Computed values

r2SCAN run on NbBi₂KO₆ (C2/m) (remark: doubtful) finished: me* = 1.56 m₀
r2SCAN run on CaCu2SiSe3Te (Cm), Cm order with 44% unlike pairs (remark: doubtful) finished: me* = 0.25 m₀
r2SCAN+D3(BJ) run on C₃H₉ClSi (P2₁/m), P = 1 GPa finished: me* = 0.55 m₀
r2SCAN+D3(BJ) run on NO₂ (P1̄) (remark: doubtful) finished: me* = 3.11 m₀
r2SCAN run on half-Heusler PtTiGe (F4̄3m) finished: me* = 0.57 m₀
TASK run on Cu₃TeS₃F (R3m) finished: me* = 0.50 m₀
r2SCAN run on Ga4Al3Sb2As5 (Imm2) finished: me* = 0.09 m₀
LDA run on SnS₂ (P2₁/c) finished: me* = 0.31 m₀